DFT results

Within r2SCAN-D4//ωB97X-D3(BJ), gaseous BCl (name: boron monochloride) (remark: not checked against measurements; more diffuse functions might bind the anion more; the ion is at best metastable) is found to have an adiabatic electron affinity of 0.20 eV and an anion vertical detachment energy of 0.39 eV.

Within PBEsol on rescaled r2SCAN geometries, a free-standing (111) nanofilm (thickness 0.69 nm) of Al in Fm3̄m, no. 225 (3 atomic planes, ordered array of 7.3 H adatoms per nm² on the upper surface) (remark: this method missed its lab check on elements' work functions) is found to have a work function (mean of the top and bottom faces) of 3.88 eV.

Within r2SCAN-D4//ωB97X-D3(BJ), the gas-phase dissociation FeI2(CO) → FeI2 + CO (remark: not checked against measurements) is found to have a bond dissociation energy at 0 K of 0.88 eV.

gaseous RuI2(CO)3 (name: tricarbonyldiiodoruthenium) was studied in binary-encounter-Bethe (BEB) theory on Hartree-Fock orbitals with an ωB97M-V threshold (remark: not checked against measurements; its ionization threshold is unsure; Hartree-Fock's electronic state may differ from DFT's), where its total electron-impact ionization cross section at 70 eV equals 21.4 Å², its total electron-impact ionization cross section at 100 eV equals 20.7 Å², its total electron-impact ionization cross section at 200 eV equals 16.5 Å², its total electron-impact ionization cross section at 500 eV equals 9.76 Å² and its total electron-impact ionization cross section at 1000 eV equals 5.95 Å².

Within r2SCAN+rVV10//PBE0-D3(BJ), the gas-phase reaction Ru(CH2CHCHCH2)(CO)3 → Ru(CH2CHCHCH2)(CO)2 + CO (remark: the same calculation in ωB97M-V missed its lab check) is found to have a reaction enthalpy at 298 K of 186.2 kJ/mol.

Within PBEsol on r2SCAN geometries, the model's 51 O atoms bonded to three Hf in the monoclinic HfO2(001) in a stack of monoclinic-phase HfO₂(001) capacitor with TaC(001) electrodes (remark: atoms' shifts narrowly missed their lab check; one small model of the interface; the shift's zero is unsure by a few tenths of an eV) is found to have a mean initial-state O 1s binding-energy shift (relative to the mean line 3 to 5.5 Å from the metal in the monoclinic HfO2(001)) of -0.06 eV, a lowest initial-state O 1s binding-energy shift (relative to the mean line 3 to 5.5 Å from the metal in the monoclinic HfO2(001)) of -0.65 eV and a highest initial-state O 1s binding-energy shift (relative to the mean line 3 to 5.5 Å from the metal in the monoclinic HfO2(001)) of 0.28 eV.

A Ru interstitial defect in 2H-MoS₂ in P6₃/mmc, no. 194 was studied in HSE (remark: a lower state may be missing; a further charge may be stable; this method missed its lab check), where its highest stable charge equals 2 e.

the aqueous reaction H2O2 + GeF2(SiH3)2 → H2O + GeF2(SiH3)(OSiH3) (undissociated molecules at 1 mol/L in pure water, no explicit solvent) was studied in ωB97M-V/C-PCM//B3LYP-D4 (remark: checked against only a few measurements), where its Gibbs energy of reaction at 25 °C equals -450.9 kJ/mol.